AlN(10-10) with all Al on-top sites singly occupied by OH and all N on-top sites by H, band of the Al-O stretch of OH bonded to Al (mixed with the bend of OH bonded to Al; motion of the slab's own bonds; 4 modes per cell) at the reacting site before the step O-H* + HfCl4 → O-HfCl3* + HCl, 0.9 nm² cell | r2SCAN+rVV10 | average length of the stretching bonds 1.735 angstrom | Cartesian spring constant between the bonded atoms along the internuclear axis 19.3 eV/Å² | band composition (share of the assigned motion) 70 %
(0001) surface of β-Si3N4 bearing 6.0 OH and 6.0 NH per square nanometer, band of the antisymmetric Si-N stretch of NH bonded to two Si (mixed with the bend of OH bonded to Si; one mode per cell) at the reacting site after the step O-H* + HfCl4 → O-HfCl3* + HCl, 1.5 nm² cell | r2SCAN+rVV10 (remark: the product may have lower forms) | average length of the stretching bonds 1.701 angstrom | Cartesian spring constant between the bonded atoms along the internuclear axis 21.5 eV/Å² | band composition (share of the assigned motion) 40 %